Crystal	Case	Functional	Remark	Isotropic ⁹¹Zr hyperfine coupling a [MHz]
monoclinic ZrO2	vacancy–Al defect pair (v_O–Al_Zr), charge 0, spin 1/2, on the O site with 3 Zr at a mean 2.09 Å, about C1 symmetry, nucleus: Zr with 6 O at 2.04 to 2.29 Å, 3.45 Å from the atom with the most spin	r2SCAN on HSE06 geometries	hardly checked against measurements for such a metal; much of the isotropic part may be the PAW potential's error; the isotropic part is numerically unsure by about 3 MHz; the orbital term is left out, and may be large; the isotropic part lacks core polarization; in a test radical the isotropic part was over 25% off the all-electron value	-52.5